{"formula": "oxygen-vacancy–hydrogen complex near the interface of an amorphous La2O3 film on amorphous SiO2", "case": "2.4 angstroms inside the La2O3 (amorphous) from interface 1", "xc": "DFT (r2SCAN)", "remark": "one site in one model; a lower structure may be missing; the passivant doesn't stay bonded at the defect; an unsure charge correction; its depth differs with its charge; not checked against measurements", "binding energy versus interstitial H 5.5 Å into amorphous La2O3, positive if bound, p-type limit with E_F at the a-La2O3 VBM [eV]": 0.16}